Computed values

With PET-MAD-S 1.6 (machine-learned potential), we obtain for Zr3SiP [Cmcm] (remark: doubtful: it relaxed to a cell whose proportions differ from the given one's by over 8%) a formation energy of -1.07 eV/atom.

With DFT-PBEsol, we obtain for Cs2HgS2 [C2/m] a formation energy of -0.86 eV/atom.